{"formula": "3C-silicon carbide", "case": "point defect Sr_Si, charge state +2, 2 unpaired electrons, free-carrier scattering neglected, defect concentration 1 × 10²⁰ cm⁻³", "xc": "r²SCAN + T-matrix and Boltzmann transport", "remark": "this method missed its lab check on dopants that give free carriers; the defect's scattering is probably a little low; leaves out scattering by the defect's spin or reorientation; may not be converged in the phonon mesh", "lattice thermal conductivity at 300 K (free paths limited by boundaries to 20 nm) [W/(m K)]": 28.8, "lattice thermal conductivity at 300 K (free paths limited by boundaries to 100 nm) [W/(m K)]": 61.0, "lattice thermal conductivity at 300 K (free paths limited by boundaries to 1000 nm) [W/(m K)]": 95.1}